DFT results

The etch step (*O)3SiF + HF(g) + iPrOH(g) → (*O)2SiF2 + *OH + CH3(CH(CH3)(OH))(g) (HF breaking the Si-O back bond, with iPrOH as the proton's relay) on OH-terminated SiO2(101) (α-cristobalite, single silanols, 4.9 OH nm⁻²) (1.63 nm² slab model) was studied in HSE06-D3(BJ)//r2SCAN+rVV10 (remark: r2SCAN+rVV10 missed its lab check on barriers; a higher saddle may lie on the way; a lower path may exist), where its activation barrier relative to the adsorbed reactants equals 1.55 eV, its TS energy relative to isolated reactants equals 0.18 eV and its energy barrier for the back reaction from the adsorbed product complex equals 0.72 eV. Within ωB97M-V//r2SCAN+rVV10, the ligand transfer F* + SiHCl(CH3)2 → H* + SiFCl(CH3)2, which hands H to a top Hf atom (originally bonded to 5 F and 1 O) on amorphous HfO2 with 6.7 F per nm² (1.19 nm² cell) (remark: r2SCAN+rVV10 missed its lab check on barriers; a higher saddle may lie on the way; one patch of a glass that a learned potential made; the barrier may be largely the molecule's release from another site; the surface is metastable, as it has a lower form) is found to have an activation barrier relative to the adsorbed state of 1.50 eV, a transition state energy with respect to the separated reactants of 0.42 eV, an energy barrier of the back reaction from the adsorbed products of 0.23 eV and an effective activation energy Ea,eff (largest uphill climb from any state to a later one, desorption included) of 1.76 eV. Within ωB97M-V//r2SCAN+rVV10, the reaction O-H* + HfCpCl3 → O-HfCl3* + CpH (HfCpCl3 = trichloro(cyclopentadienyl)hafnium) on OH/NH-covered β-Si3N4(0001), with 6.0 OH nm⁻² and 6.0 NH nm⁻² (slab cell with a surface area of 1.50 nm²) (remark: r2SCAN+rVV10 missed its lab check on barriers; includes a surface proton's move; the slab has a lower form) is found to have an activation energy from the adsorbed state of 1.97 eV. The reaction aniline → NHPh* + H* (by N-H scission) on Al2O3 (amorphous, 7.2 surface F per nm²) (slab cell with a surface area of 1.11 nm²) was studied in HSE06-D3(BJ)//r2SCAN+rVV10 (remark: r2SCAN+rVV10 missed its lab check on barriers; includes a rearrangement of the surface; one patch of a glass that a learned potential made; the slab has a lower form), where its activation energy from the adsorbed state equals 1.91 eV. The reaction BH3(g) → BH2* + H* (dissociative adsorption) at two neighbouring rebonded atoms at a step's foot (bare Ge and bare Ge) on stepped Si(001)-(2×1) with rebonded SB steps, H-terminated except at the reaction site (lateral cell area of 4.73 nm²) was studied in RPBE//r2SCAN+rVV10 (remark: r2SCAN+rVV10 missed its lab check on barriers; a higher saddle may lie on the way; the saddle covers only a later part of the step), where its ΔE‡ (from the start of the path) equals 0.07 eV, its ETS relative to separated reactants equals -0.99 eV and its reverse barrier height Eb,rev equals 0.37 eV. Within rev-vdW-DF2//r2SCAN+rVV10, the reaction Ru(dmbd)(CO)3 → Ru(dmbd)(CO)2* + CO* (Ru(dmbd)(CO)3 = tricarbonyl(2,3-dimethylbutadiene)ruthenium) at a full inhibitor layer of pyridine (bound by pyridine → C5H4N* + ½ H2; 4.5 per nm²), less one molecule per cell, on bare TiN(100) (1.78 nm² cell) (remark: not checked against measurements; its electronic state is in doubt) is found to have an activation energy from the adsorbed state of 1.61 eV. The etch step (*Si)(*SiH)2SiCl + HCl(g) → (*SiH)2SiCl2 + *SiH (HCl breaking the Si-Si back bond) on Si(110), with one H on each top Si atom (1.25 nm² cell) was studied in HSE06-D3(BJ)//r2SCAN+rVV10 with a ωB97M-V cluster correction (remark: r2SCAN+rVV10 missed its lab check on barriers), where its activation barrier relative to the adsorbed reactants equals 2.40 eV, its TS energy relative to isolated reactants equals 2.23 eV and its back-reaction barrier equals 2.73 eV. The reaction Hf(OtBu)4 → C16H35HfO4* + H* (by C-H scission; Hf(OtBu)4 = tetrakis(tert-butoxo)hafnium) at a full inhibitor layer of bis(dimethylamino)dimethylsilane (bound by SiMe2(NMe2)2 → SiC4H12N* + C2H6N*; 1.3 per nm²), less one molecule per cell, on bare W(110) surface (slab cell with a surface area of 1.48 nm²) was studied in r2SCAN+rVV10 (remark: not checked against measurements; crowded by its periodic images), where its activation energy from the adsorbed state equals 0.58 eV. Within rev-vdW-DF2//r2SCAN+rVV10, the etch step (*Ge)2(*GeH)GeH + HBr(g) → (*Ge)2(*GeH)GeBr + H2(g) (HBr replacing H) on H-Ge(100) surface (2×1, 1 H on each dimer atom) (1.28 nm² slab model) (remark: r2SCAN+rVV10 missed its lab check on barriers; a lower path may exist) is found to have an activation barrier relative to the adsorbed reactants of 0.91 eV, a TS energy relative to isolated reactants of 0.70 eV, an energy barrier for the back reaction from the adsorbed product complex of 1.67 eV and a largest forward energy span between any two states of the reaction profile, including desorption of 0.91 eV. Within r2SCAN+rVV10, the reaction N-H* + MoO2Cl2 → N-MoO2Cl* + HCl on (3 NH2 + 1 NH3) per 4 top Al atoms on AlN(0001) (slab cell with a surface area of 1.00 nm²) (remark: this method missed its lab check on barriers; a higher saddle may lie on the way; a lower path may exist; includes a surface proton's move; other bonds change too; the polar slab has an unscreened field; the saddle may be that of another motion) is found to have an activation energy from the adsorbed state of 0.71 eV. Within r2SCAN+rVV10, the reaction SiH3* + H* → SiH2* + H2(g) (elimination from an adsorbed fragment; the group's H leaves with the other site's H, and its Si atom bonds to that site) at two neighbouring top atoms (Si-SiH3 and Si-H) on otherwise hydrogen-terminated 4H-SiC(0001) surface (lateral cell size 0.98 nm²) (remark: not checked against measurements) is found to have an activation energy of 3.08 eV and a back-reaction barrier from the surface-bound products of 1.58 eV. Within rev-vdW-DF2//r2SCAN+rVV10, the reaction Ru(dmbd)(CO)3 → C9H9O3Ru* + H* (by C-H scission, on the surface's metal atoms; Ru(dmbd)(CO)3 = tricarbonyl(2,3-dimethylbutadiene)ruthenium) on 0.25 ML O(hcp)/Ru(0001) in the (2×2) phase (slab cell with a surface area of 1.01 nm²) (remark: r2SCAN+rVV10 missed its lab check on barriers) is found to have an activation energy from the adsorbed state of 1.69 eV and an ETS relative to the separated reactants of -1.40 eV. The reaction HfI4 → HfI3* + I* on bare Co(0001) surface (slab cell with a surface area of 0.84 nm²) was studied in RPBE//r2SCAN+rVV10 (remark: r2SCAN+rVV10 missed its lab check on barriers), where its activation energy from the adsorbed state equals 0.21 eV and its ETS relative to the separated reactants equals -1.24 eV.